Simulation summary

Within r2SCAN with spin-orbit coupling, self-consistent, NaOsO3 (Pnma) is found to have a K (self-consistent r2SCAN+SOC) of 4.09 MJ/m³ and a MAE per magnetic atom (r2SCAN, self-consistent) of 1.377 meV.

Within r2SCAN+U, triclinic VCl3 (No. 2) is found to have a formation enthalpy of -1.49 eV atom⁻¹. Experiment gives VCl3 (R-3) a formation enthalpy of -1.48 eV/atom (298 K).